According to PET-OMAD-S (machine-learned potential), Pt3B2 (R-3c) has a lowest q = 0 optical phonon frequency ν_opt (minus sign if imaginary) of 82.44 cm-1.
According to DD-r2SCANH, LiPbF3 (R3m) has a computed minimum direct band gap of 6.924 eV.